Crystal	Symmetry	Functional	Vibrational Helmholtz free energy at 50 K [meV/atom]	Vibrational Helmholtz free energy at 100 K [meV/atom]	Vibrational Helmholtz free energy at 200 K [meV/atom]	Vibrational Helmholtz free energy at 298 K [meV/atom]	Vibrational Helmholtz free energy at 600 K [meV/atom]	Vibrational Helmholtz free energy at 1000 K [meV/atom]
RbScO2	P63/mmc	r2SCAN meta-GGA	53	51	40	20	-79	-267
MgMn3O7	R-3	r2SCAN+U	81	81	76	65	-2	-143
Ca2KRbSb2	P4mm	r2SCAN+rVV10	19	11	-19	-60	-231	-518
ZnPdScO4	C2/c	r2SCAN meta-GGA	63	62	53	37	-48	-218